Simulation summary

PET-MAD-S 1.6 (machine-learned potential) run on Cu1 Nb2 [#11] finished: enthalpy of formation = 0.04 eV atom⁻¹
DFT-PBEsol run on Al1 Mg1 Pb2 Y1 [#156] finished: enthalpy of formation = -0.18 eV atom⁻¹
PET-MAD-S 1.6 (machine-learned potential) run on Cs4 Li4 S1 Te3 [#107] finished: enthalpy of formation = -1.30 eV atom⁻¹
SCAN run on BeZr [Cmcm] finished: enthalpy of formation = -0.09 eV atom⁻¹
optB86b-vdW run on In1 K1 Mg1 Sr1 [#216] (remark: doubtful: it includes the strain energy of another functional's geometry) finished: enthalpy of formation = -0.04 eV atom⁻¹
vdW-DF-cx run on Ru1 Ta3 [#225] finished: enthalpy of formation = -0.20 eV atom⁻¹
N12 run on B1 C1 V2 [#38] finished: enthalpy of formation = -0.68 eV atom⁻¹
AM05 run on K1 S2 Sb1 [#15] (remark: doubtful: it includes the strain energy of another functional's geometry) finished: enthalpy of formation = -0.70 eV atom⁻¹
MACE-MPA-0 (machine-learned potential) run on Al2 As3 Ga1 [#146] finished: enthalpy of formation = -0.44 eV atom⁻¹
DFT-PBEsol run on Ga3 O7 V1 [#160] finished: enthalpy of formation = -2.05 eV atom⁻¹
rev-vdW-DF2 run on Ba3 S8 Si2 Sr1 [#5] finished: enthalpy of formation = -1.75 eV atom⁻¹
DFT-r2SCAN run on Ga3P2As [P3m1] finished: enthalpy of formation = -0.49 eV atom⁻¹
DFT-HSE06 run on C2 Si1 Zn1 Zr4 [#187] (remark: doubtful: it includes the strain energy of another functional's geometry) finished: enthalpy of formation = -0.75 eV atom⁻¹
DFT-PBEsol run on HfZrCo2As2 [P-4m2] finished: enthalpy of formation = -0.90 eV atom⁻¹
SG4 run on KYPo2 [P63/mmc] (remark: doubtful: it includes the strain energy of another functional's geometry) finished: enthalpy of formation = -1.07 eV atom⁻¹
DFT-PBEsol run on Li2YSbTeSe3 [Pm] finished: enthalpy of formation = -1.08 eV atom⁻¹
DFT-HSE06 run on Co1 In3 Ni2 [#123] finished: enthalpy of formation = -0.14 eV atom⁻¹
DFT-PBEsol run on Pb2 S1 Se2 Sn1 [#164] finished: enthalpy of formation = -0.51 eV atom⁻¹
AM05 run on Al2 Co3 Cu1 [#99] finished: enthalpy of formation = -0.25 eV atom⁻¹
DFT-PBEsol run on ZnGaPO [Pca21] finished: enthalpy of formation = -0.86 eV atom⁻¹
DFT (LDA) run on ordered Ba0.5Sr0.5C2 [#2] finished: enthalpy of formation = 0.18 eV atom⁻¹
BLYP run on Al3 Co4 In3 Ni2 [#139] (remark: doubtful: it includes the strain energy of another functional's geometry) finished: enthalpy of formation = -0.03 eV atom⁻¹
MACE-MPA-0 (machine-learned potential) run on Mo4 Nb3 Ti2 [#164] finished: enthalpy of formation = -0.11 eV atom⁻¹
DFT (LDA) run on Br6 Se1 Tl2 [#87] finished: enthalpy of formation = -0.75 eV atom⁻¹